crystal & system & functional & remark & log10 of the reaction rate per free site in s⁻¹ from the gas phase at 1 Torr and 25 °C & log10 of the reaction rate per free site in s⁻¹ from the gas phase at 1 Torr and 250 °C & log10 of the reaction rate per free site in s⁻¹ from the gas phase at 1 Torr and 600 °C & common logarithm of the rate coefficient in s⁻¹ for crossing the barrier from the adsorbed state at 25 °C & common logarithm of the rate coefficient in s⁻¹ for crossing the barrier from the adsorbed state at 250 °C & common logarithm of the rate coefficient in s⁻¹ for crossing the barrier from the adsorbed state at 600 °C \\
\hline
amorphous SiO$_2$ slab carrying 4.1 F atoms per nm² of surface & etch step (*O)SiF3 + HF(g) → *OH + SiF4(g) (HF breaking the last Si-O back bond; once the site has reacted with 2 HF), Si site with initial Si-F bond lengths of 1.56, 1.57 and 1.57 Å and Si-O of 1.60 Å, cleavage of the 1.60 Å bond, 1.45 nm² surface cell & transition-state theory on HSE06-D3(BJ)//r2SCAN+rVV10 with a CCSD(T) cluster correction & r2SCAN+rVV10 missed its lab check on barriers; one patch of a glass that a learned potential made; one site of one small amorphous model; the surface is metastable, as it has a lower form & -13.8 & -7.0 & -3.3 & -9.2 & -0.4 & 4.3 \\